Computed values

[PET-MAD-S 1.6 (machine-learned potential)] LaYO3 in P3m1, (11-20) surface, 7.6 Å film: surface energy = 1.1 J/m²
[PBE] ScCdInO4 in R3m, (11-20) surface, 3.4 Å film (remark: doubtful: it includes the strain energy of another functional's geometry): surface energy = 0.9 J/m²
[LDA] BaSrTiSnO6 in Pmmm, #47 (remark: doubtful: it includes the strain energy of another functional's geometry): energy of mixing from Ba2TiSnO6 and Sr2TiSnO6 in the P4/mmm structure = 2.764 meV/atom
[PBE] TaWS4 in C2/m, #12, freestanding sheet, 1L: density of states within about 0.2 eV of the Fermi level = 0.419 states/eV per atom
[PBE] Hf3Zr3CN5 in Cm, #8, neutral C-on-N antisite defect (C(N)) (site 5 of 5), 36 atoms per supercell: density of states within about 0.4 eV of the Fermi level = 0.264 states/eV per atom
[PBE] SiGe in R-3m, neutral Ge vacancy, 52-atom cell: calculated gap between filled and empty levels = 0.000 eV
[r2SCAN] Mg2ZnO3 in P2_1/m, #11: shear modulus (Hill average) = 108.0 GPa, Young's modulus (Hill average) = 268.6 GPa, Poisson's ratio (Hill average) = 0.244, longitudinal speed of sound in a polycrystal = 8.187 km/s, transverse speed of sound in a polycrystal = 4.767 km/s, elastic Debye temperature = 745.1 K
[PBEsol] TaGeSi in P3_212, #153, (0001) slab, 4.4 Å thick: surface energy = 2.1 J/m²
[HSE06@PBE] alpha-quartz germanium(IV) oxide in P3_221, #154, N replacing O (N(O)), doped with 5.56% nitrogen (remark: doubtful): calculated widest gap near the Fermi level = 3.216 eV [experiment: undoped GeO2 (hexagonal, quartz type, P3121): band gap 6.6 eV]
[HSEsol] Hf2N2S in P6_3/mmc, #194: calculated widest gap near the Fermi level = 1.675 eV, calculated gap between filled and empty levels = 1.675 eV
[LDA] monoclinic molybdenum(IV) telluride, freestanding sheet, 1L: density of states within about 0.2 eV of the Fermi level = 0.262 states/eV per atom
[PBEsol] Al2PAs in R3m: lattice constant a = 3.942 Å, lattice constant c = 19.32 Å
[HSE06@PBE] gamma-indium(II) selenide in R3m, #160: calculated smallest direct gap = 0.867 eV [experiment: smallest direct gap 1.35 eV (rhombohedral)]
[optB88-vdW] MoReS4 in Pmma, #51: volume = 18 Å³ per atom
[PBE] BaScAlB2O7 in R3, #146: calculated band gap = 4.5 eV
[LDA] Li2CrO3 in Cc, #9, (010) slab, 4.2 Å thick: ionization potential = 3.3 eV